Calculations on the reaction O-[C3H9Si]* + HfI4 → O-HfI3* + [C3H9Si]I at a full inhibitor layer of (dimethylamino)trimethylsilane (bound by SiMe3(NMe2) + H* → SiC3H9* + C2H7N; 2.5 per nm²) on amorphous HfO2 with 6.7 OH per nm² (1.19 nm² cell, gas at 10 Pa) with transition-state theory on optB88-vdW//r²SCAN+rVV10 (remark: not checked against measurements; from a constrained structure, not a true saddle; one patch of a glass that a learned potential made; with estimated vibrations) yield a kB T² d ln k/dT for the reaction from the adsorbed state at 250 °C of 0.88 eV, a log10(k/s⁻¹) from the adsorbed state at 250 °C of 4.6 and a log10 of the reactive uptake coefficient at 250 °C of -5.3.

Calculations on the reaction HfCl4 → HfCl3* + Cl* at a full inhibitor layer of diethyl sulfide (bound by Et2S → C2H5S* + C2H5*; 2.7 per nm²) on bare W(110) (1.48 nm² cell, gas at 10 Pa) with transition-state theory on rev-vdW-DF2//r²SCAN+rVV10 (remark: not checked against measurements; from a constrained structure, not a true saddle; the top may be a constrained point on the way into the layer; with estimated vibrations) yield a kB T² d ln k/dT for the reaction from the adsorbed state at 250 °C of 0.77 eV, a log10(k/s⁻¹) from the adsorbed state at 250 °C of 4.7, a log10 of the backward rate constant (s⁻¹) at 250 °C of 3.4 and a log10(r_fwd / s⁻¹) per site at 250 °C, reverse reaction neglected of -4.5.